crystal	symmetry	case	observed	theory	remark	result
ordered Cr2In0.5Al0.5C	P-6m2, hexagonal	(11-20) face, d_slab = 7.2 Å	-	PBEsol	-	computed band gap 0.0 eV
NbW3Se5Te3	P1, triclinic	chlorine substitutional on selenium (site 5 of 5), 1/10 substitution	-	HSE06	-	density of states within about 0.4 eV of the Fermi level 0.269 states/eV per atom
In6N2PAs3	P1, triclinic	neutral phosphorus on the nitrogen site (site 2 of 2), 24-atom supercell, referenced to the pure elements	-	r2SCAN+SOC	doubtful: it includes the strain energy of another functional's geometry	formation energy -1.4 eV
Fe3N2	Pnma, orthorhombic	-	-	AM05	-	magnetic moment 1.3 μB/atom
Ti4Pd4Zn	I4/mmm, tetragonal	(001) face, d_slab = 3.8 Å	-	r2SCAN+SOC	doubtful: it includes the strain energy of another functional's geometry	surface energy 1.8 J/m2
ordered Ge0.5Si0.5O2	Cmmm, orthorhombic	(010) face, d_slab = 15.3 Å	-	HSEsol	-	computed smallest direct gap 4.391 eV
FeCoPd2P2	P-4m2, tetragonal	-	-	r2SCAN	-	bulk modulus 192 GPa
α-plumbic oxide	Pbcn, orthorhombic	lithium substitutional on lead, 1/8 substitution	-	r2SCAN	doubtful	substitution energy 3.8 eV
Hf6PtSn	Pm-3, cubic	gold substitutional on platinum, 1/4 substitution	-	HSE06	-	density of states within about 0.4 eV of the Fermi level 0.634 states/eV per atom
Au5Ag5Al2	C2/m, monoclinic	-	-	r2SCAN	-	density of states within about 0.4 eV of the Fermi level 0.273 states/eV per atom
ordered Cs0.5K0.5NaTe	P4mm, tetragonal	neutral interstitial neon, 24 atoms per supercell	-	r2SCAN	-	computed widest gap near the Fermi level 2.494 eV; computed gap between filled and empty levels 2.494 eV
CoGeTe	Pbca	(001) surface, 5.5 Å film	bulk CoGeTe (orthorhombic, Pbca): band gap 0.6 eV (approximate)	HISS+SOC	-	computed band gap 1.0 eV
Mg2MnSe3	Imm2, orthorhombic	-	-	HSE06	not the ground state	volume 26 Å³/atom
FeAl6	Cmcm	Ga substituting for Al (site 2 of 3), 1 in 24	-	r2SCAN+rVV10+SOC	doubtful: it includes the strain energy of another functional's geometry	substitution energy 0.2 eV
Sn3SeTe2	P-3m1, trigonal	-	-	r2SCAN	-	lattice constant a 4.408 Å; lattice constant c 10.87 Å
MgPt5Ag2	I4/mmm, tetragonal	-	-	EAM (force field)	-	volume 15 Å³/atom